Computed values

hexagonal ordered Mg₀.₅Zn₁.₅Ni (P6/mmm, #191) was studied in mBEEF, where its density of states within about 0.2 eV of the Fermi level equals 0.400 states/eV per atom.

Within HSE06, trigonal La₃C₂ (P-3m1, #164) is found to have a density of states within about 0.2 eV of the Fermi level of 0.314 states/eV per atom.